Computed values

Calculations on SiH4 adsorbed on Ru/Si-terminated CsCl-type RuSi(110) precovered with 3.1 PF3 per nm² (cell cross-section 0.97 nm^2) with r2SCAN+rVV10//rev-vdW-DF2 (remark: the same calculation in rev-vdW-DF2 missed its lab check on clean surfaces) yield an adsorption energy (negative if bound) of -1.39 eV.

Calculations on C diffusion along the Cu Σ5(001) twist GB (fcc) with DFT-r2SCAN (remark: this method missed its lab check) yield a migration barrier of the interstitial C (along [310]) of 0.70 eV.